## face-centered cubic titanium
PBEsol results
crystallographic density Dx: 4.783 g/cm³
average nearest-neighbour interatomic distance: 2.864 Å
cell parameter a: 4.051 Å
average Ti-site bond length (12 nearest neighbors): 2.864 Å
measured: Ti (P63/mmc): density 4.5 g/cm³ (wire); Ti (fcc, Fm-3m): a = 4.116 Å (film, nanostructure, nanocrystalline, ECR plasma sputtered on NaCl, X-ray and electron diffraction)

## Sc3AlIn2N6 (C2/m)
LDA results
crystallographic density Dx: 5.997 g/cm³
average nearest-neighbour interatomic distance: 2.151 Å
cell parameter a: 9.954 Å
b: 4.442 Å
c: 6.289 Å
angle between the a and c axes of the conventional cell: 108.7 degrees

## HfWSi₄ (Amm2)
r2SCAN results
crystallographic density Dx: 8.771 g/cm³
average nearest-neighbour interatomic distance: 2.575 Å
cell parameter a: 3.907 Å
b: 3.440 Å
c: 13.37 Å
average Hf-site bond length (10 nearest neighbors): 2.768 Å

## Cu4In3ScO8 (C2/m)
PBEsol results
crystallographic density Dx: 5.960 g/cm³
average nearest-neighbour interatomic distance: 1.908 Å
cell parameter a: 11.65 Å
b: 3.282 Å
c: 11.40 Å
angle between the a and c axes of the conventional cell: 99.54 degrees